First-principles data

Compound	Symmetry	System	Theory	Remark	Result	experimental value
WMoCSi	P3m1, #156	+1% biaxial strain in the (0001) plane	PBE	-	density of electronic states g(E) within roughly 0.2 eV on either side of the Fermi level 0.345 states/eV per atom; Fermi-surface average of vF 4.250 10⁵ m/s; strain energy Es 3.638 meV/atom; mean biaxial stress (tension positive) 4.463 GPa	-
Mn3FePd3Ni	Imm2, #44	+3% uniaxial strain along [100]	PBEsol	not the ground state	density of electronic states g(E) within roughly 0.2 eV on either side of the Fermi level 0.841 states/eV per atom; spin polarization around the Fermi energy -63.26 %; max. atomic spin moment ms 3.684 μB; strain energy Es 3.469 meV/atom; uniaxial normal stress (compression negative) 2.943 GPa	-
ErSc	P-6m2, #187	-	PBEsol	-	density of electronic states g(E) within roughly 0.2 eV on either side of the Fermi level 4.920 states/eV per atom; Fermi-surface average of vF 0.712 10⁵ m/s; spin polarization around the Fermi energy -71.75 %; max. atomic spin moment ms 2.400 μB	-
Mg2AuAg	Fm-3m, #225	-	r2SCAN+rVV10	-	density of electronic states g(E) within roughly 0.2 eV on either side of the Fermi level 0.246 states/eV per atom; Fermi-surface average of vF 13.51 10⁵ m/s	-
VSnS4	Cmmm	-	PBE	-	density of electronic states g(E) within roughly 0.2 eV on either side of the Fermi level 0.366 states/eV per atom; spin polarization around the Fermi energy 67.61 %; max. atomic spin moment ms 1.106 μB	-
CoPdGe2	P21	-	PBE	-	density of electronic states g(E) within roughly 0.2 eV on either side of the Fermi level 0.512 states/eV per atom	-
B2NP	P-3m1, #164	-	PW91	-	density of electronic states g(E) within roughly 0.2 eV on either side of the Fermi level 0.097 states/eV per atom	-
MoNbN2	P4/mmm, #123	-	PBEsol	-	density of electronic states g(E) within roughly 0.2 eV on either side of the Fermi level 0.598 states/eV per atom; Fermi-surface average of vF 5.780 10⁵ m/s; Hill-averaged shear modulus GH 99.09 GPa; modulus of elasticity (Hill average) 271.5 GPa; elastic modulus C11 500.6 GPa; elastic modulus C12 382.9 GPa	-
Ti2SSe3	-	2D sheet	r²SCAN	-	density of electronic states g(E) within roughly 0.2 eV on either side of the Fermi level 0.198 states/eV per atom	-
HfWC2	R-3m, #166	-	AM05	-	density of electronic states g(E) within roughly 0.2 eV on either side of the Fermi level 0.274 states/eV per atom; Fermi-surface average of vF 6.254 10⁵ m/s	-
TaNb2B2	P4/mbm, #127	-	LDA	-	density of electronic states g(E) within roughly 0.2 eV on either side of the Fermi level 0.275 states/eV per atom	-
gamma-VH2	Fm-3m	-	r²SCAN	doubtful: the average over energy may be far from the value at the Fermi level itself, and can even change the other way	density of electronic states g(E) within roughly 0.2 eV on either side of the Fermi level 0.453 states/eV per atom	-
WSiC2	P3m1	-	TPSS	-	density of electronic states g(E) within roughly 0.2 eV on either side of the Fermi level 0.394 states/eV per atom	-
PdZnAl4	I422, #97	-	LDA	-	density of electronic states g(E) within roughly 0.2 eV on either side of the Fermi level 0.365 states/eV per atom	-
NiSn	Pnma, #62	-2.25% uniaxial strain along [001]	BLYP	-	density of electronic states g(E) within roughly 0.2 eV on either side of the Fermi level 0.289 states/eV per atom	-
TaSSe	P-6m2, #187	on the lattice of MoSSe	revTPSS	-	density of electronic states g(E) within roughly 0.2 eV on either side of the Fermi level 0.912 states/eV per atom	-
AuTe2I	Pmma, #51	+2.4% biaxial strain in the (001) plane	SCAN	doubtful	density of electronic states g(E) within roughly 0.2 eV on either side of the Fermi level 0.094 states/eV per atom	-
delta′-Ti2N	-	+1% biaxial strain in the (001) plane	PBEsol	-	density of electronic states g(E) within roughly 0.2 eV on either side of the Fermi level 0.440 states/eV per atom; strain energy Es 3.545 meV/atom; mean biaxial stress (tension positive) 4.591 GPa	-
LiMnBi2	P4/nmm, #129	-	PBEsol	not the ground state	density of electronic states g(E) within roughly 0.2 eV on either side of the Fermi level 0.702 states/eV per atom; spin polarization around the Fermi energy -20.50 %; max. atomic spin moment ms 3.367 μB	-
GaBNP	P3m1	-	LDA	-	density of electronic states g(E) within roughly 0.2 eV on either side of the Fermi level 0.167 states/eV per atom; Fermi-surface average of vF 11.56 10⁵ m/s	-
TiN	-	-	LDA	-	density of electronic states g(E) within roughly 0.2 eV on either side of the Fermi level 0.386 states/eV per atom; Fermi-surface average of vF 7.556 10⁵ m/s; Hill-averaged shear modulus GH 212.0 GPa; modulus of elasticity (Hill average) 522.6 GPa; elastic modulus C11 691.4 GPa; elastic modulus C12 142.7 GPa	shear modulus = 176.2 GPa, Young's modulus = 345 GPa, C11 = 631 GPa (cubic), C12 = 165 GPa (cubic)
MoPtMn2	F-43m, #216	-	PBEsol	-	density of electronic states g(E) within roughly 0.2 eV on either side of the Fermi level 1.177 states/eV per atom; Fermi-surface average of vF 2.460 10⁵ m/s; spin polarization around the Fermi energy -12.02 %; max. atomic spin moment ms 3.034 μB	-
Sn4Ge3Si3	Imm2, #44	-0.75% uniaxial strain along [001]	PBE	doubtful	density of electronic states g(E) within roughly 0.2 eV on either side of the Fermi level 0.076 states/eV per atom	-
zinc blende HfN	-	-1.2% biaxial strain in the (001) plane	PBEsol	-	density of electronic states g(E) within roughly 0.2 eV on either side of the Fermi level 0.316 states/eV per atom; Fermi-surface average of vF 7.491 10⁵ m/s; strain energy Es 4.232 meV/atom; mean biaxial stress (tension positive) -3.747 GPa	-
NbZrV2Si4	Pmm2, #25	-	r²SCAN	-	density of electronic states g(E) within roughly 0.2 eV on either side of the Fermi level 0.613 states/eV per atom	-
BaPbRu2O6	I-42m	-	PBEsol	-	density of electronic states g(E) within roughly 0.2 eV on either side of the Fermi level 0.481 states/eV per atom; spin polarization around the Fermi energy -15.34 %; max. atomic spin moment ms 0.978 μB	-
BaTi2HfO6	R32, #155	at 6 GPa	r²SCAN	-	density of electronic states g(E) within roughly 0.2 eV on either side of the Fermi level 0.302 states/eV per atom; spin polarization around the Fermi energy 74.28 %; max. atomic spin moment ms 0.748 μB	-
VNbCN	Pmm2, #25	-	r2SCAN+rVV10	-	density of electronic states g(E) within roughly 0.2 eV on either side of the Fermi level 0.516 states/eV per atom	-
B19 WIr	Pmma	+1.12% shear strain between [001] and [010]	LDA	-	density of electronic states g(E) within roughly 0.2 eV on either side of the Fermi level 0.627 states/eV per atom; Fermi-surface average of vF 5.731 10⁵ m/s	-
SnSi6C3	Cm, #8	+3.6% shear strain between [100] and [010]	GFN1-xTB (tight binding)	-	density of electronic states g(E) within roughly 0.2 eV on either side of the Fermi level 0.248 states/eV per atom	-
CoTi2	Fm-3m, #225	-	PBE	-	density of electronic states g(E) within roughly 0.2 eV on either side of the Fermi level 1.008 states/eV per atom	-
HfTa2TiSi4	Pmmm	at 5 GPa	PBEsol	-	density of electronic states g(E) within roughly 0.2 eV on either side of the Fermi level 0.469 states/eV per atom	-